According to r²SCAN, Nb4SnC3 (P63/mmc) has a formation enthalpy of -0.63 eV atom⁻¹.